Calculated properties

## (010)-oriented Cd3ZnO4 surface (space group Pmn21), outermost layer O, subsurface CdZnO
r²SCAN results
surface energy: 0.95 J/m2

## (010)-oriented Ga2Te3 surface (space group Cc), outermost layer GaTe2, subsurface Te
r2SCAN+rVV10 results
surface energy: 0.43 J/m2

## (100)-oriented Sr3Al2Bi4 surface (space group C2/c), outermost layer Al, subsurface Bi
r2SCAN+rVV10 results
surface energy: 0.57 J/m2

## (210)-oriented rock-salt PbSe surface, outermost layer half a layer of PbSe, subsurface PbSe
r2SCAN+rVV10 results
surface energy: 0.49 J/m2

## Sr2Sn (space group Pnma), (101) surface, ending in Sn over Sr
r²SCAN results
surface energy: 0.67 J/m2

## (10-11)-oriented YNb3S6 surface (space group P63/mcm), outermost layer half a layer of Nb, subsurface S, S, Nb, S and Y
r²SCAN results
surface energy: 1.43 J/m2

## SnS2O6F2 (space group P21/c), (100) surface, ending in O (out of SnO) over Sn (out of SnO) and O
r2SCAN+rVV10 results
surface energy: 0.22 J/m2

## (001)-oriented SrV2O6 surface (space group Pnma), outermost layer O, subsurface O and VO
r²SCAN results
surface energy: 0.54 J/m2